Calculated properties

* In₂Ni₃Ge (P6/mmm): LDA DOS near E_F (about ±0.2 eV) 0.566 states/eV per atom
* CuNb₃ (Pm3̄n): PBEsol DOS near E_F (about ±0.2 eV) 1.369 states/eV per atom, Hill shear modulus 71.82 GPa, Young's modulus (Voigt–Reuss–Hill average) 190.6 GPa, c11 332.3 GPa, c12 109.1 GPa, c44 53.06 GPa
* In₂Rb (Imma): r2SCAN+D3(BJ)-ATM DOS near E_F (about ±0.2 eV) 0.623 states/eV per atom
* HfY₂N (Immm): PBEsol DOS near E_F (about ±0.2 eV) 0.839 states/eV per atom, average v_F 2.790 10⁵ m/s, Hill shear modulus 46.76 GPa, Young's modulus (Voigt–Reuss–Hill average) 118.7 GPa, Hill-averaged Poisson ratio 0.269, aggregate compressional wave velocity V_P 4.525 km s⁻¹
* Cu₂Pd (C2/m), at 2 GPa: PBEsol DOS near E_F (about ±0.2 eV) 0.351 states/eV per atom
* Ga₃Ir₂ (P3̄m1): PBEsol DOS near E_F (about ±0.2 eV) 0.526 states/eV per atom, Hill shear modulus 57.36 GPa, Young's modulus (Voigt–Reuss–Hill average) 156.0 GPa, c11 266.0 GPa, c12 134.6 GPa, c13 137.4 GPa
* barium silicide (P6/mmm), -3% biaxial strain in the (11-20) plane, other dimensions held: PBEsol DOS near E_F (about ±0.2 eV) 0.513 states/eV per atom, average v_F 5.414 10⁵ m/s, average of the two in-plane principal stresses (tension taken as positive) -4.786 GPa
* MoPt3 (P4/mmm): LDA DOS near E_F (about ±0.2 eV) 0.682 states/eV per atom, average v_F 5.980 10⁵ m/s